First-principles data

[r2SCAN+rVV10] bare a-InGaZnO₄, surface O atom (bonded to 2 Zn, and to Al of the adsorbate; 1.5 Å below the adsorbate-free surface's top heavy atom) beside the adsorbed product of the step AlMe2* → AlMe* + Me* (earlier: AlMe3 monomer dissociates at its bond to Me), θ = 0.86 nm⁻² (remark: one small patch, and a learned potential made the glass; the product may have lower forms): r(O-Zn) = 1.93 Å, O(surface)-Al(adsorbate) bond distance = 1.72 Å